DFT results

When Zn-site Al (site 1 of 3) in HgZnTe₂ in P1 (substitution level 1/6) is calculated with PET-OMAD-S+D3(BJ) (machine-learned potential), the substitution energy is 0.1 eV. When substitutional Be in α-tin (substitution level 1/32) is calculated with r2SCAN (remark: doubtful), the substitution energy is 1.1 eV. We ran rVV10 on Mn substituting for Sc (3-fold site) in Sc2Ge3S3Te3 in R3m (1 in 6) and found that its substitution energy is 2.6 eV. When Ru substituting for Li in ferroelectric LiTaO3 in R3c (1 in 8) is calculated with vdW-DF2 (remark: doubtful: it includes the strain energy of another functional's geometry), the substitution energy is 6.0 eV.